Simulation summary

According to r2SCAN with half a core hole, an O atom (neighbours Ga at 1.98 Å (which has 5 O), In at 2.03 Å (4 O), In at 2.16 Å (5 O); 2.78 Å from the defect) at an O vacancy (charge +2; the missing O was bonded to 1 In and 2 Ga; nearest metals In at 2.4 Å, Ga at 2.9 Å, In at 3.3 Å, Ga at 3.4 Å and Ga at 3.5 Å) in amorphous oxide of In and Ga in the atomic ratio 1:1 (smeared by 1 eV, energy axis anchored to the peak position measured for ZnO) (remark: not checked against measurements; a learned potential made the glass; includes a lasting rearrangement of the glass) has an O K-edge XANES peak height (absolute cross section, peak 1 of 3) of 0.72 Mb, an oxygen K-edge photoabsorption cross section at peak 2 of 3 of 0.99 Mb and an O K-edge absorption cross section at the 3rd of 3 peaks of 0.71 Mb. At the HSE06 band edges on the r2SCAN+rVV10 line-up level, the TiN/Al0.67Sc0.33N/TiN stack in short circuit ((0001)-oriented wurtzite film, Ti-terminated (111) electrodes) (8 cation layers, zigzag-chain ordered alloy, rock-salt TiN lattice-matched to the film, abrupt monodomain, interfacial electrode metal plane at the top interface substituted by Mo, polarization directed away from the top interface) (remark: this method missed its lab check; the electrode is strained by up to 5.6%; an electrode reconstructed) shows an EC − EF at the interface that the polarisation points away from of 1.22 eV, an electron SBH at the interface on the head side of the polarization vector of 2.04 eV, a hole injection barrier at the electrode from which the polarization points away of 3.06 eV and a hole barrier height for polarization directed toward the interface of 2.24 eV. At the binary-encounter-Bethe (BEB) theory on G0W0 levels//ωB97X-D3(BJ) level, gaseous In(OiPr)2 (name: diisopropoxoindium) (remark: not checked against measurements) shows an electron-impact TICS at 8 eV of 0.00390 Å², an electron-impact TICS at 10 eV of 0.289 Å², an electron-impact TICS at 12 eV of 1.18 Å², an electron-impact TICS at 15 eV of 3.54 Å², an electron-impact TICS at 20 eV of 9.05 Å² and an electron-impact TICS at 30 eV of 17.1 Å². According to HSE06 hybrid DFT, substitutional indium on the gallium site complexed with substitutional lithium on the gallium site in α-gallium nitride (charge 0, spin 1, about C1 symmetry, nucleus: In with 4 N at 2.09 to 2.12 Å, part of the defect, 3.81 Å from the atom with the most spin) has a CQ(¹¹⁵In) of -81.7 MHz, an EFG asymmetry parameter η of 0.41, an integrated spin magnetization in the atom's Voronoi volume of 0.001 electrons, a net s-electron spin within the atom's projector augmented-wave sphere of -0.001 electrons, a site-projected net spin of p character (PAW sphere) of 0.002 electrons and a d-orbital spin population in the atom's PAW sphere of 0.002 electrons. At the r2SCAN ΔSCF level, an In atom (neighbours O at 2.02, 2.07, 2.18, 2.22, 2.30 and 2.50 Å; nearest metal In at 3.00 Å) in amorphous In-Ga-Zn oxide (In:Ga:Zn = 3:2:1) (defect-free, quenched sample 5) (remark: not checked against measurements; a learned potential made the glass) shows an In 3d core-level binding energy shift relative to the In average in the defect-free film of -0.10 eV. At the ωB97M-V/C-PCM//B3LYP-D4 level, the aqueous cleavage of the Sn-O bond of Sn(OH)3-OIn(OH)2(H2O) (a cluster model of an oxide of In, Ga, Zn or Sn, such as IGZO or ITO) by H2O2 (keeping its O-O bond) (3 additional explicit water molecules, 1 M etchant, pathway in which the metal first binds the incoming group) (remark: this method missed its lab check; the metal has fewer neighbors than in many solids, so may react far more easily than its film; the metal may hold too few waters; ωB97M-V's barriers on metals are below measured ones; forms with a further bridge, which can be much lower, were left out) shows a Gibbs energy of activation at 25 °C taken as the largest increase from the reactants or any preceding minimum of 53.8 kJ mol⁻¹ and a lg(k/s⁻¹) per bond from Eyring theory at 25 °C and c(etchant) = 1 mol/L of 3.4. At the r2SCAN+rVV10//rev-vdW-DF2 level, (CH3)2NNH2 adsorbed on Rh(111) precovered with 1.9 (EtCp) per nm² (1.57 nm² cell) (remark: the same calculation in rev-vdW-DF2 missed its lab check on clean surfaces; the slab's lower magnetic state isn't used) shows a chemisorption or physisorption energy (negative if bound) of -1.36 eV. At the r2SCAN+rVV10 level, the band of the umbrella of CH3 bonded to C (mixed with the C-C stretch of CH2 bonded to C and Ru; 4 modes per cell) at the reacting site after the step O-H* + Ru(EtCp)(dmpd) → O-Ru(dmpd)* + EtCpH (dmpd = 2,4-dimethylpentadienyl) on hydroxylated α-cristobalite SiO2(101) (single silanols, 4.9 OH/nm²) (slab model with a cell area of 1.6 nm²) (remark: not checked against measurements; the product may have lower forms) shows an infrared intensity I⊥ (per cell, field perpendicular to the surface plane) of 1.1 km/mol. At the r2SCAN meta-GGA level, a substitutional gallium impurity complexed with a substitutional sulfur impurity in diamond-cubic germanium (at the measured lattice, charge +1, atom: Ge with 3 Ge at 2.45 to 2.47 Å and 1 S at 2.49 Å, 2.5 Å from the defect) shows a ground-state Bader charge of Ge of 0.23 e and a Ge Bader charge variation ΔQ with respect to the perfect lattice of 0.23 e. At the r2SCAN meta-GGA level, a Zn atom (bonded to 4 O; 2.49 Å from the defect) at an O vacancy holding two H (charge 0; as two H on metals; the missing O was bonded to 2 Ga and 1 Zn; nearest metals Ga at 1.7 Å, Ga at 1.9 Å, Zn at 2.0 Å, Zn at 3.0 Å and Ga at 3.1 Å) in amorphous oxide of Ga and Zn in the atomic ratio 2:1 (remark: such values missed their lab check; a learned potential made the glass) shows a C_Q(⁶⁷Zn) of 27.4 MHz and an EFG asymmetry parameter η of 0.62. According to r2SCAN meta-GGA, substitutional tantalum on the hafnium site complexed with a vacant hafnium site in ordered Hf0.5Zr0.5O2 in #7 (-1 charge state, polar o-phase, Hf and Zr ordered on alternate (001) planes) has a Bader effective charge of an individual O atom at a distance of 3.8 Å from the defect center of -1.31 e, a Bader effective charge of an individual Hf atom at a distance of 4.1 Å from the defect center of 2.65 e, a Bader effective charge of an individual O atom at a distance of 4.8 Å from the defect center of -1.32 e, a Bader effective charge of an individual Zr atom at a distance of 4.9 Å from the defect center of 2.64 e and a Bader effective charge of an individual Hf atom at a distance of 5.6 Å from the defect center of 2.61 e. At the HSE06 hybrid DFT level, Pd on Si's site in 4H-SiC in P63mc (4H polytype, charge -2, spin 1, on the hexagonal site of Si, about C3v symmetry, nucleus: Si with 4 C at 1.80 to 1.90 Å, 3.08 Å from the atom with the most spin, mean of 3 alike) (remark: the ground state is unsure; the isotropic part lacks core polarization) shows an isotropic ²⁹Si hyperfine parameter A_iso of -8.29 MHz and a ²⁹Si dipolar hyperfine coupling T (A∥ = a_iso + 2T) of -0.55 MHz.